DFT results

- C15 TiCo2, point defect Pb_Ti, substitution level 1/8: PBEsol electronic density of states near the Fermi level (within about 0.4 eV) 1.407 states/eV per atom